Computed values

Al₂AuHf in No. 123 by r2SCAN → interband ε2 (0.5 eV) 21, interband ε2 (0.75 eV) 18, interband ε2 (1 eV) 17, interband ε2 (1.25 eV) 18, interband ε2 (1.5 eV) 19, interband ε2 (2 eV) 18
LaAg2GeSi in I4mm by r2SCAN → electrons per atom (filled shells, La 5d) 2.2, band centre from the Fermi level (filled shells, La 5d) -2.61 eV, electrons per atom (filled shells, La 4f) 0.2, band centre from the Fermi level (filled shells, La 4f) -1.81 eV, electrons per atom (filled shells, Ag 4d) 9.7, band centre from the Fermi level (filled shells, Ag 4d) -5.40 eV
Bi₂S₂Te in No. 166 by HSE06 → theoretical band gap 1.73 eV
B₂Hf₂Nb in No. 127 by r2SCAN → width of hyperbolic range 0.00 eV, mean interband ε2 from 800 to 2500 nm 38
AuK₂OTl in No. 11 by r2SCAN+rVV10 → electron mass (along b) 0.18 m_e, electron mass (at 16° from [101]) 0.90 m_e, electron mass (at 18° from [10−1]) 5.4 m_e
Rb3AgSe2 in R-3c by r2SCAN+rVV10 shifted to the HSE06 gap → refractive index at 589 nm (across c) 1.92, refractive index at 589 nm (along c) 2.19
CuGa2Se3S in P1 by r2SCAN → energy of formation -0.56 eV/atom
FeNa₃Ni₂O₆ in No. 12 by r2SCAN+U → theoretical least direct gap 0.78 eV
Pd2PtAg2 in R-3m by r2SCAN → reflectance (450 nm) 62 %, reflectance (550 nm) 66 %, reflectance (633 nm) 71 %, reflectance (650 nm) 72 %
Ti4Nb2Sn3C3 in C2/c, 119Sn Mössbauer spectrum by r2SCAN → mean isomer shift against CaSnO3 or SnO2 1.99 mm/s
ordered K₀.₃₇₅Na₀.₆₂₅Cl in No. 166 by r2SCAN+SOC → valence spin splitting 0.00 meV, valence spin splitting coefficient α 0.00 eV Å, conduction spin splitting 0.00 meV, conduction spin splitting coefficient α 0.00 eV Å
CoAuS2 in R-3m by HSE06 → theoretical band gap 1.29 eV
HfIn₂ in No. 63 by r2SCAN → states at the Fermi level per eV per atom of its element (Hf 5d) 1.03, states at the Fermi level per eV per atom of its element (In 5s) 0.055, states at the Fermi level per eV per atom of its element (In 5p) 0.27
MoBr3 in P63/mcm by r2SCAN+U+rVV10 → energy above hull 31 meV/atom, density 4.66 g/cm³; vs expt.: density = 4.89 g/cm³ (hexagonal, 298 K)
O₈PmS₂Tl in No. 12 by r2SCAN → electrons per atom (filled shells, Tl 6s) 2.0, band centre from the valence band top (filled shells, Tl 6s) -1.78 eV, electrons per atom (filled shells, Tl 6p) 0.4, band centre from the valence band top (filled shells, Tl 6p) -3.24 eV, electrons per atom (filled shells, Pm 5d) 1.1, band centre from the valence band top (filled shells, Pm 5d) -4.07 eV
Al₂Cl₈Yb in No. 142 by r2SCAN+rVV10 shifted to the HSE06 gap → refractive index at long wavelengths 1.61, electronic permittivity 2.59, refractive index at 589 nm 1.63, birefringence at long wavelengths 0.006, birefringence at 589 nm 0.007, Abbe number 50
AuO₈RhS₂ in No. 12 by r2SCAN → energy of formation -1.01 eV/atom
Ba₃Pd₄Zn₂ in No. 12 by r2SCAN → states at the Fermi level 0.45 per eV per atom
O₄OsSc in No. 14 by HSE06 → theoretical band gap 2.11 eV
AsBa₂PbSb in No. 11 by r2SCAN+rVV10 → mean Bader basin volume (Ba) 31.6 Å³, mean Bader basin volume (Pb) 39.1 Å³, mean Bader basin volume (Sb) 50.0 Å³, mean Bader basin volume (As) 42.4 Å³
AsCuLa₂S₅ in No. 36 by r2SCAN → distance to the next valence band 0.50 eV
As₃Y₅ in No. 193 by r2SCAN → electrons outside the atoms per formula unit 0.41
Al₂BeSe₄ in No. 82 by r2SCAN → elastic constant (C16) 0.1 GPa
BaCa₂In₄La in No. 166 by r2SCAN → mean Bader charge (Ba) 1.05 e, mean Bader charge (Ca) 1.33 e, mean Bader charge (La) 1.23 e, mean Bader charge (In) -1.23 e
CCa₂Cl₂N₂ in No. 12 by r2SCAN+SOC → valence spin splitting 0.00 meV, valence spin splitting coefficient α 0.00 eV Å, conduction spin splitting 0.00 meV, conduction spin splitting coefficient α 0.00 eV Å
B₂Pt₂Y in No. 15 by r2SCAN → nearest neighbours (B–B) 1.83 Å, nearest neighbours (Pt–B) 2.12 Å, nearest neighbours (Y–B) 2.83 Å
Au₄CaSc₂Zn in No. 166 by r2SCAN → elastic constant (C11) 137 GPa, elastic constant (C12) 55.4 GPa, elastic constant (C13) 40.1 GPa, elastic constant (C33) 54.5 GPa, elastic constant (C44) 3.5 GPa, elastic constant (C14) -4.9 GPa
C₈H₈O₃ in No. 2 by HSE06 → theoretical band gap 3.63 eV
NaMgCrF6 in P-31c by r2SCAN+U → site moments (Cr) 2.42 μB
B₈CrTa₃ in No. 191 by r2SCAN → field gradient Vzz (Cr) 3.11 ×10²¹ V/m², field gradient's asymmetry (Cr) 0.00, quadrupole coupling size (Cr) 11.3 MHz, highest NQR line (Cr) 5.65 MHz
Mg₂Pd₈Ti in No. 12 by r2SCAN → quadrupole coupling size (Ti) 5.69 MHz, highest NQR line (Ti) 1.21 MHz
CuNbS₃ in No. 63 by r2SCAN → mean Bader basin volume (Cu) 12.3 Å³, mean Bader basin volume (Nb) 11.8 Å³, mean Bader basin volume (S) 19.6 Å³